Computed values

Formula	Space group	System	Functional	Remark	Result
Cs3AgAuI	C2/c	-	DFT-r2SCAN	doubtful	electron effective mass 0.77 m_e
Bi12SnO20	I23	S substituting for O (3-fold site), 1 in 20	DFT-HSE06	-	energy of substitution 1.71 eV
TiNbSe	P4/nmm	-	PBEsol+DMFT	-	largest paramagnetic-state d-shell local moment at long times 0.080 Bohr magnetons; instantaneous d-shell moment (maximum over sites) 1.736 Bohr magnetons; quasiparticle mass enhancement 1/Z 1.142
CaAu6Zn6	P6/mmm	neutral Zn-on-Au antisite (15-fold site), 39-atom cell	r²SCAN+SOC	-	average DOS within approximately ±0.4 eV of the Fermi level 0.307 states/eV per atom
Sc2Zr2Ag	I4/mmm	(110) surface, 6.7 Å film	DFT (LDA)	-	average DOS within approximately ±0.2 eV of the Fermi level 1.308 states/eV per atom
Rh2ZnGe (110)	P4/mmm	t_film = 4.2 Å	HSEsol	-	WF 4.83 eV
KBC4N4	I41/a	neutral K vacancy, 40-atom cell	DFT-HSE06	-	computed largest gap near EF 7.235 eV; computed energy separation between the highest filled and lowest empty states 0.000 eV; net spin magnetisation per cell 1 Bohr magnetons; maximum spin magnetic moment on a single atom 0.049 Bohr magnetons
iron hemiboride	I4/mcm	Ir-on-Fe substitution, 1 out of 16	DFT-PBEsol	-	lattice parameter a 5.020 Å; cell parameter along the c axis 4.196 Å; average distance from the dopant site to its 15 nearest neighbors 2.508 Å; ΔV/V (per-atom volumes) 2.438 %